First-principles data

Within r²SCAN+SOC, B3AlAsSb3 (P3m1) is found to have an energy of formation of 0.3 eV per atom.